Task: estimate the r2SCAN result for LaFeCrO6 (space group P312).
Answer: magnetic moment per atom 0.11 μ_B/atom

Q: What does r2SCAN give for BeNi₅Mn₄ (space group P4/mmm, tetragonal)?
A: The magnetic moment per atom is 0.00 μ_B/atom.

Task: estimate the PBE result for FeSn₂ (iron distannide) (space group I4/mcm, tetragonal).
Answer: magnetic moment per atom 0.00 μ_B/atom

Q: What does r2SCAN give for MnFe6PtN2 (space group Fm-3m)?
A: The magnetic moment per atom is 2.00 μ_B/atom.

Task: estimate the r2SCAN result for Sr₂B₂O₅ (distrontium diborate) (space group P4/nbm, tetragonal).
Answer: magnetic moment per atom 0.00 μ_B/atom

Q: What does r2SCAN give for Be₃Co₁₃Mn₂Si₂ (space group I4/mmm, tetragonal)?
A: The magnetic moment per atom is 1.24 μ_B/atom.

Q: What does r2SCAN+U give for FeF₃ (ferric fluoride) (space group P6/mmm, hexagonal)?
A: The magnetic moment per atom is 0.00 μ_B/atom.

Q: What does r2SCAN give for SnZnNiMn₆ (space group Imm2, orthorhombic)?
A: The magnetic moment per atom is 0.00 μ_B/atom.